| Formula | Symmetry | Case | Functional | Remark | Result |
|---|---|---|---|---|---|
| HfNb3C2P2 | P3m1 | - | DFT (PBEsol) | - | elastic stiffness c33 410.1 GPa; elastic stiffness c44 206.3 GPa; Poisson's ratio (Voigt–Reuss–Hill average) 0.231; polycrystalline longitudinal elastic wave velocity vl 7.227 km/s; vt (polycrystal) 4.272 km/s; elastic Debye temperature θD 589.9 K |
| Nb4Rh | I4/m | - | DFT (PBEsol) | - | cell volume per atom 16.7 Å³/atom |
| tetragonal BaNi2As2 | I4/mmm | - | rSCAN | - | near-Fermi-level density of states (DOS, window half-width ≈ 0.2 eV) 0.705 states/eV per atom |
| GeSi5N8 | F-43m | -0.8% [111] uniaxial strain | GFN1-xTB (tight binding) | - | E_strain 0.836 meV atom⁻¹; tension-positive uniaxial stress -3.650 GPa |
| CNH6F | R3m | - | PET-OMAD-S+D3(BJ) (machine-learned potential) | - | minimum optical phonon frequency ω_min at the Γ point (imaginary modes negative) 124.2 cm-1 |
| Li2AgBiBr6 | R3 | (0001) biaxial strain, ε = +2% | DFT (PBEsol) | - | cell volume per atom 27.0 Å³/atom |
| K3HCl2 | P-3m1 | -1.5% uniaxial strain along [11-20] | M05 | - | computed band gap 5.61 eV |
| In2Ga2AlAs5 | R3m | - | DFT (PBEsol) | - | minimum optical phonon frequency ω_min at the Γ point (imaginary modes negative) 33.76 cm-1; mean κ_lat (T = 300 K) 14.82 W/(m·K); κL (⊥ c, 300 K) 16.98 W/(m·K); isotropic average of the lattice thermal conductivity tensor at 300 K in the absence of isotopic disorder 14.91 W/(m·K) |
| AgSbSe | Pmn21 | - | DFT (r2SCAN) | - | E_f -0.06 eV/atom |
| HfRu2Sb | P4/mmm | - | MS2 | - | near-Fermi-level density of states (DOS, window half-width ≈ 0.2 eV) 0.364 states/eV per atom; mean magnitude of the group velocity on the Fermi surface 4.459 10⁵ m/s |
| V4SnN2O | P-6m2 | - | PET-OMat-S (machine-learned potential) | - | elastic stiffness c11 238.5 GPa; elastic stiffness c12 171.3 GPa; elastic stiffness c13 298.2 GPa; elastic stiffness c33 12.64 GPa; elastic stiffness c44 71.63 GPa |
| BeZn2CdSeTe3 | Pm | - | DD-RSH-CAM | - | computed band gap 2.07 eV |
| Ca2CuPtN | P4/mmm | - | DFT (PBEsol) | without LO-TO splitting | highest-frequency Γ mode without LO–TO splitting 741 cm-1 |
| Ti3Fe2Zn | P4/mmm | - | HSEsol | - | K0 189 GPa |
| NaLiScMnSe4 | P2/m | - | M06-SX | - | largest local spin magnetic moment μ_spin 4.352 Bohr magnetons |
| RbMgBi | P4/nmm | -1.5% biaxial strain in the (110) plane | hybrid DFT (HSE06) | - | computed smallest direct gap 0.998 eV; E_strain 2.273 meV atom⁻¹; avg. in-plane stress (+ = tension) -0.700 GPa |